Simulation summary

| Formula | System | Theory | Remark | Result |
|---|---|---|---|---|
| Zn2SnO4 (P4122) containing 7.7×10²⁰ cm⁻³ substitutional W on Sn sites (6.25% site fraction) | periodically repeated neutral dopants, lattice constants fixed at the undoped r2SCAN values, no SOC | LAK on r2SCAN geometries | the same calculation in HSE06 missed its lab check; dopant states pin the Fermi level, so the carrier count is an estimate | Fermi level relative to the valence band maximum 3.138 eV; increase in the optical absorption threshold energy 0.865 eV |
| Zn2SnO4 (P4122) containing 7.7×10²⁰ cm⁻³ substitutional Ti on Zn sites (3.12% site fraction) | neutral impurity under periodic boundary conditions, site surrounded by 6 O, cell held at the undoped r2SCAN lattice, without spin-orbit coupling | LAK on r2SCAN geometries | the same calculation in HSE06 missed its lab check | Fermi level relative to the valence band maximum 3.221 eV; increase in the optical absorption threshold energy 0.950 eV; optical effective mass of electrons m*_opt 0.410 m_e; intraband plasma frequency 1.61 eV |
| InGaZnO4 (R3m) with H on 1% of the O sites (4.9×10²⁰ cm⁻³) | crystal with Ga and Zn in separate layers, periodic array of neutral dopants, site beside 1 Ga and 3 Zn, at the undoped r2SCAN lattice, no spin-orbit coupling | LAK on r2SCAN geometries | the same calculation in HSE06 missed its lab check | Fermi level relative to the valence band maximum 2.766 eV; increase in the optical absorption threshold energy 0.790 eV; optical effective mass of electrons m*_opt 0.385 m_e; intraband plasma frequency 1.33 eV |
| BAs (F-43m) at a substitutional Ge doping level of 5.7×10²⁰ cm⁻³ (B-site dopant fraction x = 1.56%) | periodically repeated neutral dopants, lattice constants fixed at the undoped r2SCAN values, no SOC | r²SCAN | the same calculation in HSE06 missed its lab check | Fermi level relative to the valence band maximum 1.490 eV; optical effective mass of electrons m*_opt 0.334 m_e; intraband plasma frequency 1.53 eV |
| AlSb (F-43m) with Te on 3.12% of the Sb sites (5.4×10²⁰ cm⁻³) | periodic array of neutral dopants, at the undoped r2SCAN+rVV10 lattice, no spin-orbit coupling | TASK on r2SCAN geometries | the same calculation in HSE06 missed its lab check; the sampled k-points may miss some valleys | Fermi level relative to the valence band maximum 2.252 eV; optical effective mass of electrons m*_opt 0.408 m_e; intraband plasma frequency 1.34 eV |